DFT results

At the r2SCAN ΔSCF level, an O atom (neighbours Ga at 1.89 Å (which has 4 O), Zn at 2.11 Å (5 O), In at 2.15 Å (5 O), In at 2.54 Å (6 O); 2.41 Å from the defect) at interstitial H (charge -1; as H on metal; nearest metals Zn at 1.8 Å, Ga at 1.8 Å, In at 2.1 Å, In at 2.7 Å and Zn at 3.1 Å) in amorphous InGaZnO4 (remark: not checked against measurements; a learned potential made the glass; usually not the lowest form at this charge; without the cell's charged background, about 0.2 eV higher per unit of positive charge) shows a core-level O 1s binding-energy shift (relative to its element's mean in the defect-free film) of -0.76 eV.